Relaxed structures from a DFT study of the gas-phase protolysis MoOCl2I2 + HI → MoOClI3 + HCl

They can include metastable forms and fragments. Learned potentials proposed many of the starting structures.

A free molecule (2 Cl, 2 I, 1 Mo and 1 O atoms, singlet), relaxed in ωB97X-D3(BJ):
6
pbc="F F F"
Mo -0.152 -0.038 0.109
Cl 0.596 -1.481 1.682
Cl -1.154 -1.763 -0.96
I 0.071 1.052 -2.281
I 1.984 1.396 0.657
O -1.345 0.834 0.793

A free molecule (1 Cl, 3 I, 1 Mo and 1 O atoms, singlet), relaxed in ωB97X-D3(BJ):
6
pbc="F F F"
Mo -0.25 0.065 -0.146
Cl -0.228 1.551 -1.836
I 0.774 -1.877 -1.506
I -0.164 1.826 1.74
I 1.583 -0.987 1.584
O -1.715 -0.579 0.164
